DFT results

| crystal | space group | system | theory | remark | result | experiment |
|---|---|---|---|---|---|---|
| tetragonal InCuNi2 | I4/mmm | - | DFT-r2SCAN | - | formation energy -0.07 eV per atom | - |
| cubic CoP3 | Im-3 | F_i defect | DFT-r2SCAN | - | binding energy for single-F insertion 2.18 eV; relaxation volume of one F interstitial -1.1 Å^3; F-induced change in net cell magnetic moment (one atom added) 0.00 μB | - |
| Ba2ZrO4 | Pbam | - | DFT-r2SCAN | - | theoretical minimum direct energy gap 3.58 eV | - |
| cubic Co | Fm-3m | - | DFT-r2SCAN | - | elastic shear modulus 107 GPa; Young's modulus E 276 GPa | Young's modulus 199.7 GPa (β (fcc), 298 K); Co (ε, hexagonal, P63/mmc): shear modulus 76 GPa |
| monoclinic V3BaO8 | P21/m | - | r2SCAN+U | - | formation energy of a surface O vacancy 2.76 eV | - |
| LaTb18Os35Si36 | C2 | - | DFT-r2SCAN | - | volume 16.9 Å³ per atom | - |
| (0001) rhombohedral Ni8Ta5 surface | R-3m | - | DFT-r2SCAN | on the first side of (0001), C next to Ta, H to Ni and Ta | r2SCAN CH4* dissociation barrier 0.50 eV; r²SCAN barrier height Eb for dissociative chemisorption of gaseous CH4 0.248 eV; E_ads(dissociated CH4, adjacent fragments, r2SCAN) -0.57 eV; r2SCAN transition-state energy for CH4 dissociation 0.25 eV | - |
| monoclinic HgSr2Se3 | Cc | - | DFT-r2SCAN | - | r2SCAN electronic dielectric constant 6.74 | - |
| monoclinic N2S3O2 | C2/c | - | r2SCAN+rVV10 | - | volumetric mass density 2.23 g/cm3; energy relative to competing phases 309 meV/atom; cohesive energy (E_coh) 3.66 eV per atom | - |
| anhydrite (CaSO4) | - | (010)-oriented surface | DFT-r2SCAN | - | γ_surf 0.45 J m⁻² | - |
| Ga4C3 | R-3m | no spin | DFT-r2SCAN | - | theoretical minimum direct energy gap 1.47 eV | - |
| trigonal Al2NiS4 | P-3m1 | - | r2SCAN+rVV10 | - | exfoliation energy 15.7 meV Å⁻²; non-dispersion part of the exfoliation energy 2.54 meV Å⁻² | - |